Calculated properties

tetragonal YC2 in I4/mmm, (100) surface, 9.1 Å film by r2SCAN meta-GGA => average nearest-neighbor distance ⟨dNN⟩ 1.684 Å, film thickness (nucleus to nucleus) 7.546 Å, minimum interatomic distance 1.275 Å
InGa4AlN6 in P3m1 by DFT (PBE) => calculated largest eigenvalue gap in the neighborhood of the Fermi level 0.975 eV, calculated gap between the highest occupied and lowest unoccupied levels 0.975 eV
Na3BSe2S in Cc by r2SCAN meta-GGA => V/N 23 Å³/atom
iron in Fm-3m by DFT (PBE) => density of states within about 0.4 eV of the Fermi energy 1.605 states/eV per atom